Computed values

At the r2SCAN meta-GGA level, TaNbCr4C4N2 (space group Imm2) shows a volume of 9.2 Å³ per atom.
According to PBEsol+DMFT, Cu₄ScLuO₈ (space group I-4) has a calculated band gap of 0.00 eV.
At the HSE06 hybrid DFT level, LaPt2Zn2 (space group Fmmm) shows a density of states within about 0.4 eV of the Fermi level of 0.389 states/eV per atom.
According to r2SCAN meta-GGA, FeInCl₆ (space group P-1) has an electron effective mass of 2.45 electron masses.
At the r2SCAN meta-GGA level, silicon monoarsenide (space group I4mm) (on the lattice of GeAs) shows a phonon-limited resistivity at 300 K of 12.1 μΩ cm.
According to SevenNet-0 (machine-learned potential), Pd₅Mn (space group P-62m) (remark: not the ground state) has an elastic constant C44 of 26.74 GPa, a Poisson's ratio (Hill average) of 0.391, a longitudinal speed of sound in a polycrystal of 4.215 km/s, a transverse speed of sound in a polycrystal of 1.783 km/s and an elastic Debye temperature of 241.6 K.
At the r2SCAN meta-GGA level, Zr2P2S (space group I4/mmm) shows a density of states within about 0.2 eV of the Fermi level of 0.173 states/eV per atom.
According to DFT (PBEsol), ZnPbCs₂F₆ (space group Fm-3m) (on the lattice of Rb2PbZnF6) (remark: without LO-TO splitting) has a highest zone-center phonon of 475 cm⁻¹.
According to MACE-MPA-0 (machine-learned potential), Ga₂Ag₂S₃Te (space group C2) has a bulk modulus of 47 GPa.
At the SevenNet-0 (machine-learned potential) level, Li3PSe4 (space group P-43m) shows a bulk modulus of 7 GPa.
According to HSE06 hybrid DFT, Lu2AsBi (space group R-3m) has a lowest optical phonon at the zone centre (negative if imaginary) of 83.83 cm⁻¹.
According to DD-PBE0, soda ash (space group P6₃/mcm) has a calculated smallest direct gap of 9.535 eV.
At the r2SCAN meta-GGA level, GaBaSiF (space group P4/nmm) (remark: without LO-TO splitting) shows a highest zone-center phonon of 307 cm⁻¹.
At the WC level, Al₃InN₄ (space group P3m1) (+0.8% biaxial strain in the (0001) plane) shows a volume of 11.9 Å³ per atom.
According to DFT (PBEsol), TlCdRhBr6 (space group P312) has a hole mass (harmonic mean over directions) of 2.777 m_e, a shear modulus (Hill average) of 7.10 GPa, a Young's modulus (Hill average) of 19.00 GPa, an elastic constant C11 of 38.97 GPa and an elastic constant C12 of 22.65 GPa.
At the HSE06 hybrid DFT level, BaYCa2Pt (space group P4/mmm) (remark: doubtful) shows a density of states within about 0.2 eV of the Fermi level of 0.682 states/eV per atom.